The initial uptake of HfCl4 after the inhibitor (dimethylamino)dimethyl(octyl)silane (100 Pa; a full layer wherever it stays) on bare W(110) against amorphous Si3N4 having 4.3 NH2 and 4.3 NH sites per nm² (P_prec = 10 Pa) was studied in transition-state theory on rev-vdW-DF2//r2SCAN+rVV10 (no better than guessing on published processes) (remark: this method missed its lab check on sticking probabilities; first steps on ideal surfaces, not a film's selectivity; one patch of a glass that a learned potential made; the slab has a lower form; this approach missed its lab check on selectivity; uptake on Si3N4 may be too high; uptake on W(110) is rough), where its log10 of the uptake rate ratio of W(110) to Si3N4 at 150 °C equals -7.3 and its log10 of the uptake rate ratio of W(110) to Si3N4 at 250 °C equals -7.0.